First-principles data

* orthorhombic SrZn2AlGe (#42): vdW-DF3-opt2 average DOS within approximately ±0.4 eV of the Fermi level 0.245 states/eV per atom
* ZrSe5 (Cmcm), -2.4% uniaxial strain along [001]: PET-OMAD-S+D3(BJ) (machine-learned potential) lowest optical phonon frequency at Γ (imaginary shown as negative) 30.79 1/cm
* NaLiAu2Pb2Te4 (P2), -2% uniaxial strain along [100]: HSE06 hybrid DFT theoretical direct gap E_g,dir 1.990 eV, strain energy 1.161 meV atom⁻¹, σ (uniaxial, tension positive) -0.569 GPa
* hexagonal beryllium monoxide (BeO) (#176), at 3 gigapascals: DFT (PBEsol) (remark: without LO-TO splitting) top zone-centre optical mode 1065 1/cm [measured: BeO (bromellite, P63mc) at ambient pressure: highest zone-centre phonon 1097 cm⁻¹ (Raman)]
* tetragonal AuCuIn2Se4 (#82): DFT (PBEsol) elastic modulus C44 19.89 GPa, ν (Hill average) 0.378, polycrystalline longitudinal sound velocity 3.573 km/s, speed of sound (shear waves, polycrystal) 1.583 km/s, Debye temperature from elastic constants 180.6 K
* orthorhombic diboron triselenide (B2Se3) (#36): r2SCAN meta-GGA (remark: without LO-TO splitting) top zone-centre optical mode 626 1/cm
* orthorhombic CaSn2Se3 (#71), +1.5% shear, axes [001] and [010]: DFT-LDA lowest optical phonon frequency at Γ (imaginary shown as negative) 53.66 1/cm
* Bi2Te2Se (Immm): r2SCAN meta-GGA a 4.272 Å, unit-cell edge length b 6.312 Å, lattice parameter c 12.87 Å, mass per unit volume 7.199 g cm⁻³, ⟨d_NN⟩ 3.022 Å [measured: Bi2Te2Se (kawazulite, R-3m): density 8.08 g/cm³ (calculated from X-ray cell)]
* La4CuIn3 (Pmm2), +1% uniaxial strain along [010]: r2SCAN meta-GGA longest La–neighbour distance in the first coordination sphere 3.999 Å, avg. transverse strain ε_T -0.369 %
* Zr3Pt6Fe2Co (C2/m): r2SCAN meta-GGA K_0 196 GPa
* trigonal Al3N2As (#156), lattice fixed to that of Ga3N2As: DFT (PBEsol) lowest optical phonon frequency at Γ (imaginary shown as negative) 40.08 1/cm
* zinc-blende indium monophosphide: r2SCAN meta-GGA κ_l,avg (300 K) 77.78 W/m·K, average κ_L at 300 K (isotopically pure) 78.64 W/m·K [measured: thermal conductivity 68 W/(m K) (zincblende, 298 K)]
* tetragonal LaPdAgGa2 (#119): DFT (PBEsol) lowest optical phonon frequency at Γ (imaginary shown as negative) 52.89 1/cm
* Rb2Li2MgZnSe4 (C222): SCAN+rVV10 V/N 25 Å^3/atom
* Cd2MgCaSe4 (P2/m): r2SCAN meta-GGA V/N 23 Å^3/atom
* tetragonal niobium(III) nitride (NbN) (#109), (001)-plane biaxial strain: +1.2%: CHGNet 0.3.0+D3(BJ) (machine-learned potential) strain energy 3.651 meV atom⁻¹, mean in-plane stress (negative in compression) 4.078 GPa
* tetragonal Ir2PtNiAl2 (#99): BEEF-vdW formation energy -0.6 eV atom⁻¹
* tetragonal Cs2TeCl4Br2 (#139): DFT (PBEsol) lowest optical phonon frequency at Γ (imaginary shown as negative) 28.98 1/cm, average high-frequency dielectric constant 3.655, polarization-averaged long-wavelength refractive index 1.912, optical birefringence (extraordinary minus ordinary) 0.098
* Mn2FeAl (P4/mmm), on the lattice of Mn2FeGa: r2SCAN meta-GGA (remark: doubtful: it relaxed to a cell whose proportions differ from the given one's by over 8%; without LO-TO splitting) top zone-centre optical mode 339 1/cm
* cubic gallium mononitride, (110)-plane biaxial strain: -3%: Stillinger-Weber (force field) strain energy 25.82 meV atom⁻¹, mean in-plane stress (negative in compression) -12.31 GPa
* GeNb3C3Sn (Amm2): r2SCAN meta-GGA K_0 131 GPa
* Ti2Pt3 (C2/m): r2SCAN meta-GGA V/N 15 Å^3/atom
* cubic Hf2PdAg (#225): HSE06 hybrid DFT formation energy -0.2 eV atom⁻¹
* orthorhombic ordered Cs0.5Rb1.5CuO2 (#38): DFT (PBEsol) formation energy -1.0 eV atom⁻¹